First-principles data

Q: What does B3LYP-D4/C-PCM with 12 explicit outer waters give for aqueous [Ba(H2SiO4)(H2O)8] (capped square antiprismatic, singlet, ligand bound by 1 O, protonated at O ×2; ligand, in any protonation state: silicate)?
A: The average Ba–O(ligand) bond length is 2.796 angstrom, the mean Ba–O(water) bond distance is 2.913 angstrom, the count of donated hydrogen bonds to outer-sphere water is 12 and the number of hydrogen bonds donated to the solute by outer-shell water molecules is 10.